HSE06 on r2SCAN geometries run on amorphous oxide of Ga and Zn in the atomic ratio 1:1, O atom (bonded to 2 Ga and 1 Zn; 2.86 Å from the defect) at an O vacancy holding one H (charge -1; as H on metal; the missing O was bonded to 2 Ga and 1 Zn; nearest metals Ga at 1.2 Å, Ga at 1.7 Å, Zn at 2.7 Å, Ga at 3.5 Å and Zn at 3.6 Å) (remark: such values missed their lab check; a learned potential made the glass; metals trap two of the electrons) finished: quadrupole coupling C_Q of ¹⁷O = -4.36 MHz
HSE06 run on rutile GeO2 (P42/mnm), Si on Ge's site next to a vacancy of Ge, charge -2, spin 1, about C1 symmetry, nucleus: Ge with 6 O at 1.85 to 1.91 Å, 1.91 Å from the atom with the most spin (remark: the isotropic part lacks core polarization) finished: isotropic ⁷³Ge hyperfine coupling a = 5.81 MHz, axial ⁷³Ge hyperfine coupling b (A∥ = a + 2b) = -0.12 MHz
r2SCAN-D4/SMD//B3LYP-D4 run on the aqueous cleavage of the Si-H bond of SiH-H on an edge of a ten-atom cage cut from silicon and capped with H, as on a (100) face (a cluster model of silicon) by OH⁻ with N(CH3)4⁺, 3 further explicit waters, etchant at 1 mol/L, its parts already together, associative path (remark: this method missed its lab check; the change with temperature is unreliable; B3LYP-D4 and ωB97M-V disagree, so the saddle may be misplaced) finished: log10 of the Eyring rate per bond in s⁻¹ (80 °C, 1 mol/L of preassociated etchant) = 3.1
r2SCAN + harmonic transition-state theory run on a Si dangling bond (backed by three Si) near the interface of Al2O3 on Si(001), 0.5 Å into the Si from interface 2, the lower (001) face of Si against Al2O3, total charge 0, reaction: among the atoms of Si-Cl + H2O, a step that breaks Si-Cl, Al-O and O-H and forms Si-O, Al-Cl and O-H (remark: one path at one site in one model; a more direct path may be much lower; only H's modes are counted, with one too many at the saddle; no tunnelling; not checked against measurements) finished: kinetic isotope effect on the forward rate, hydrogen over deuterium (at 125 °C) = 1.0, kinetic isotope effect on the forward rate, hydrogen over deuterium (at 400 °C) = 1.0
PBEsol on HSE06 geometries run on wurtzite GaN, W_i, charge +1, spin 1/2, about Cs symmetry, nucleus: Ga with 4 N at 1.89 to 1.98 Å and 1 W at 2.71 Å, 2.71 Å from the atom with the most spin (remark: the sign means little, as η is near 1) finished: quadrupole coupling eQVzz/h of ⁶⁹Ga = -25.7 MHz
ωB97M-V/SMD//B3LYP-D4 run on Ge–O bond-breaking reaction in aqueous HF2⁻ etching of SiGe oxide, modeled by the Ge(OH)3-OSiH3 cluster, 1 further explicit water, etchant at 1 mol/L, associative path (remark: this method missed its lab check; with so few waters the barrier may be far off) finished: Gibbs energy barrier at 25 °C (largest rise from the reactants or any minimum reached first) = 21.2 kJ/mol, log10 of the Eyring rate per bond in s⁻¹ (25 °C, 1 mol/L of etchant) = 9.1, log10 of the second-order Eyring rate constant per bond in L mol⁻¹ s⁻¹ (25 °C, dilute limit) = 9.1
r2SCAN+rVV10 run on alpha-cristobalite SiO2 (101) surface carrying 4.9 × 10¹⁴ single silanols/cm², band of the O-H stretch of hydrogen-bonded OH bonded to Si (the higher in wavenumber of 2 such; one mode per cell) at the reacting site after the step O-Ru(EtCp)* + N2H4 → O-Ru(NHNH2)* + EtCpH (earlier: Ru(EtCp)(dmpd) binds at O-H and loses dmpd as Hdmpd; dmpd = 2,4-dimethylpentadienyl), 1.6 nm² cell (remark: such values missed their lab check in r2SCAN+rVV10; the product may have lower forms; rough for a hydrogen-bonded group) finished: anharmonic wavenumber (Morse estimate) = 3294 cm-1
LAK on r2SCAN geometries run on amorphous oxide of Ga and Zn in the atomic ratio 1:2, O atom (bonded to 4 Zn at 1.94 to 2.10 Å), defect-free, quenched sample 3 (remark: such values missed their lab check; a learned potential made the glass) finished: quadrupole coupling C_Q of ¹⁷O = -1.93 MHz
rev-vdW-DF2 on r2SCAN+rVV10 geometries run on amorphous Zr2Al2O7, one Ar atom, at one cell's lowest site, centred 2.5 Å from the nearest atom of the undisturbed glass, closest contact Ar to O 2.64 Å (remark: not checked against measurements; a learned potential made the glass) finished: solution energy (from the free gas, negative if bound) = 1.24 eV
r2SCAN run on Th grain-boundary diffusion in fcc Ir along the Σ5 (310)[001] symmetric tilt boundary (remark: this method missed its lab check) finished: segregation energy from its most stable site in bulk Ir (negative if bound) = -3.96 eV
harmonic transition-state theory on RPBE//rev-vdW-DF2 run on the reaction SiH2I2* → SiHI2* + H* on Si-terminated tetragonal MoSi2(112) precovered with 8.1 Cl per nm², 1.24 nm² cell (remark: the surface itself rearranges; the layer has a lower arrangement that the search missed; the layer rearranges into a higher form than its reference, and a lower one may exist; may include a further rebuilding of the surface; the reactant is unbound in this method, so this means little) finished: log10 of the forward rate constant in s⁻¹ (200 °C) = -19.7, log10 of the forward rate constant in s⁻¹ (300 °C) = -14.1, log10 of the forward rate constant in s⁻¹ (400 °C) = -10.2
r2SCAN run on amorphous multicomponent oxide with In, Ga and Zn cations in a mole ratio of 1:3:2, In atom (with a share of the trapped electrons; neighbours O at 2.07, 2.19 and 2.20 Å; nearest metal Ga at 2.54 Å; 2.72 Å from the defect) at interstitial H (charge -1; as a hydroxyl; nearest metals Ga at 2.4 Å, Ga at 2.7 Å, Ga at 2.7 Å, In at 2.7 Å and In at 2.8 Å) (remark: not checked against measurements; a learned potential made the glass; metals trap two of the electrons, and in HSE06 such forms are almost never as stable as charge +1; without the cell's charged background, about 0.2 eV higher per unit of positive charge; with the core hole its sign may differ) finished: initial-state In 1s binding-energy shift (relative to its element's mean in the defect-free film) = 0.34 eV, initial-state In 1s binding-energy shift (relative to the same atom without the defect) = 0.36 eV